{"formula": "tetragonal Al2LaPtGa", "sg": "I4mm", "xc": "PET-MAD-S 1.6 (machine-learned potential)", "formation energy from the elements [eV per atom]": -0.99}
{"formula": "monoclinic ordered In0.2Al0.8P", "sg": "Cm", "xc": "MS-B86bl", "V/N [A^3/atom]": 21.8}
{"formula": "orthorhombic ordered InAs0.4Sb0.6", "sg": "Imm2", "case": "-4.5% biaxial strain in the (001) plane", "xc": "BEEF-vdW", "V/N [A^3/atom]": 32.8}
{"formula": "tetragonal Ti3Te2", "sg": "I4/mmm", "case": "on the lattice of Hf3Te2", "xc": "LDA", "calculated bandgap energy [eV]": 0.00}